DFT results

Within UppASD on a fit to orders in HSE06, Fe2AuGaTe4 (space group I-42m, tetragonal) (remark: near the ordering temperature) is found to have a maximum spin-wave frequency at 300 K of 8.8 THz.